DFT results

Ga6NP3As2 in Pm by r2SCAN → volume per atom 19.3 Å^3/atom
K2ICl in P4/mmm by AM05 → volume per atom 39.7 Å^3/atom
Co$_2$CrFe in No. 12 by PBEsol → volume per atom 10.2 Å^3/atom
BiGeNaTe$_3$ in No. 8 by r2SCAN → volume per atom 31.0 Å^3/atom
Ba$_5$Bi$_2$O$_2$ in No. 12 by r2SCAN → volume per atom 35.1 Å^3/atom
F$_2$HfO$_6$P$_2$ in No. 164 by HSE06+D3 → volume per atom 13.9 Å^3/atom
In$_3$Pt$_2$Y$_2$ in No. 12 by PBEsol → volume per atom 21.6 Å^3/atom
Si$_2$Te$_3$ in No. 162 by rev-vdW-DF2 → volume per atom 28.2 Å^3/atom